HfTiO4 (space group P-421m) by PET-OMat-S+D3(BJ) (machine-learned potential) -> volume 11.5 Å³/atom
cubic GeTiO3 by GGA-PBE (remark: doubtful) -> hole mass (harmonic mean over directions) 1.501 m_e